Simulation summary

β-Ga2O3 [C2/m], Be–Cl defect pair (Be(Ga)–Cl(O)), charge +2, on the O site with 3 Ga at 1.84 to 1.94 Å and the Ga site with 4 O at 1.84 to 1.87 Å, atom: Be with 3 O at 1.57 to 1.62 Å and 1 Cl at 2.31 Å, part of the defect; r2SCAN meta-GGA (remark: the ground state's spin is unsure); net Bader charge on Be in the ground state 1.73 e